With PET-MAD-S 1.6+D3(BJ) (machine-learned potential), we obtain for Hf2SnSe6 (P-3m1) a lowest Γ-point phonon frequency excluding acoustic modes (imaginary reported as negative) of 18.34 cm⁻¹.

Calculations on Cs5AuO2Te (P4/mmm) with PBEsol yield a G_VRH of 8.29 GPa, an aggregate Young's modulus Y (VRH) of 21.93 GPa, a c11 of 35.88 GPa, a c12 of 8.68 GPa and a c13 of 12.91 GPa.

Calculations on rhombohedral PdInO₂ (#166) with PBEsol+DMFT yield a maximum PM-phase persistent d-shell moment of 0.135 μB, a largest instantaneous d-electron local moment of 0.894 μB and a mass enhancement factor of 1.497.

With PET-OMat-S (machine-learned potential), we obtain for trigonal Ga₂AlAsSb₂ (#156) (constrained to the Ga₂AlPSb₂ lattice) a lowest Γ-point phonon frequency excluding acoustic modes (imaginary reported as negative) of 39.75 cm⁻¹.

With v2-sregTM, we obtain for cubic Ba₂RuTlO₆ (#225) (remark: not the ground state) a largest atomic spin magnetic moment of 1.958 μB.

With r²SCAN, we obtain for hexagonal CoPd₅ (#189) ((10-10) plane strained biaxially by +2.25%) (remark: doubtful: the cell isn't fully relaxed) an electronic density of states near the Fermi level (within about 0.2 eV) of 1.031 states/eV per atom, a near-EF spin polarization of -63.20 %, a largest atomic spin magnetic moment of 2.447 μB, an E_strain of 9.015 meV per atom and a mean biaxial stress (tension positive) of 5.741 GPa.

With r²SCAN, we obtain for tetragonal MoCu₂Al (#123) an in-plane ρ0 × λ (⊥ c) of 12.86 10⁻¹⁶ Ω m² and a product of resistivity and electron mean free path along the c direction of 13.69 10⁻¹⁶ Ω m².

Calculations on Zr3S2Se4 (P3m1) with sX-LDA yield a calculated min. direct gap of 1.482 eV.

Calculations on tetragonal MgTiCu₄In₂ (#123) with PBEsol yield an atomic volume of 15.0 Å³ per atom.

Calculations on Ti2N (R-3m) (on the lattice of Hf2N) with PBEsol yield an electronic density of states near the Fermi level (within about 0.2 eV) of 0.963 states/eV per atom and a mean Fermi speed of 2.616 10⁵ m/s.

Calculations on cubic Rb₂SCl₆ (#225) with DD-PBE0 yield a calculated min. direct gap of 4.030 eV.

With WC, we obtain for KBiW2O8 (I-4) (on the lattice of AgBiW2O8) a calculated bandgap of 2.87 eV.

With r²SCAN, we obtain for SrNbO3 (I4/mcm) an electronic density of states near the Fermi level (within about 0.4 eV) of 0.261 states/eV per atom.

With HSE06, we obtain for orthorhombic K₃RbCl₄ (#65) a calculated bandgap of 6.42 eV.

With MACE-MPA-0 (machine-learned potential), we obtain for tetragonal NaCuC₂ (#123) (remark: without LO-TO splitting) a highest Γ-point phonon frequency of 1886 cm⁻¹.

With r²SCAN, we obtain for tetragonal Ta₂NbNi (#123) an electronic density of states near the Fermi level (within about 0.2 eV) of 0.954 states/eV per atom and a mean Fermi speed of 3.812 10⁵ m/s.